Task: estimate the r2SCAN result for a NiAs-type BaO(10-10) slab (P6_3/mmc).
Answer: γ_surf 0.70 J/m^2

Q: What does r2SCAN give for Sm3Pd8Sb4 (Fm-3m)?
A: The E_f is -0.89 eV per atom.